First-principles data

formula  space group  case  theory  remark  highest phonon wavenumber at q = 0 (without LO–TO splitting) [cm^-1]
CdSnS2  C2/m  +2.4% biaxial strain in the (001) plane, other dimensions held  CHGNet 0.3.0 (machine-learned potential)  without LO-TO splitting  174
Ca3Al2O6  I4/mmm  -  MACE-MPA-0 (machine-learned potential)  without LO-TO splitting  763
TiZr3Ga2  Fmm2  -  GGA-PBEsol  without LO-TO splitting  253
Sc3Ag2Zn3  P-62m  -  GGA-PBEsol  without LO-TO splitting  223
Sb4Te4SeS  P2/m  -  LDA  without LO-TO splitting  184
TaRu2Si  P4/mmm  -  GGA-PBEsol  without LO-TO splitting  362
Zr4C3N  P4/mmm  -  PET-MAD-S 1.6 (machine-learned potential)  without LO-TO splitting  547
CsCl-type IrAl  -  +2.25% biaxial strain in the (110) plane  HSE  without LO-TO splitting  302
FeB-type TiSi  Pnma  +1% biaxial strain in the (001) plane, other dimensions held  r²SCAN  without LO-TO splitting  447
SrCu4Sb2  R-3m  -  LDA  without LO-TO splitting  210
GePtO4  I4_1md  -  GGA-PBEsol  without LO-TO splitting  818
NaSnH  P21/m  -  HSE  without LO-TO splitting  1466
CrTiCoSi  F-43m  -  r²SCAN  doubtful: the run may have ended in a false, metastable or unconverged electronic or spin state; without LO-TO splitting  314
NiAs-type ScTe  P6_3/mmc  +3% uniaxial strain along [11-20], other dimensions held  r²SCAN  without LO-TO splitting  203
L21 NbRu2Al  -  +1.6% uniaxial strain along [001], other dimensions held  GGA-PBEsol  without LO-TO splitting  301
MgHgTe2  Pmn21  at 4 GPa  r²SCAN  doubtful: two programs disagree under PBEsol; without LO-TO splitting  293